Calculated properties

With r2SCAN, we obtain for Cu2Ag5Zn4 (C2/m, No. 12) an average QTAIM charge of Cu of -0.04 e, an average QTAIM charge of Ag of -0.12 e and an average QTAIM charge of Zn of 0.16 e. Calculations on C13H13ClO5 (C2, No. 5) with r²SCAN+rVV10 yield an energy separation between the two highest valence bands of 0.00 eV. With r²SCAN+rVV10, we obtain for PbIn2Br2Cl2 (C2/m, No. 12) a V_zz at the Br nucleus of 12.0 ×10²¹ V/m², an EFG asymmetry parameter η at the Br site of 0.15, a magnitude of C_Q(Br) of 89.5 MHz, a highest-frequency Br NQR line of 44.9 MHz, a V_zz at the Cl nucleus of -5.17 ×10²¹ V/m² and an EFG asymmetry parameter η at the Cl site of 0.51. Calculations on BaTi4Se8 (R-3m, No. 166) with r²SCAN+rVV10 yield a barium 5p occupation number per atom of 6.0, a barium 5p band centre (filled states only, Fermi level at zero) of -13.99 eV, a titanium 3d occupation number per atom of 2.7, a titanium 3d band centre (filled states only, Fermi level at zero) of -3.04 eV, a selenium 4p occupation number per atom of 4.7 and a selenium 4p band centre (filled states only, Fermi level at zero) of -3.41 eV.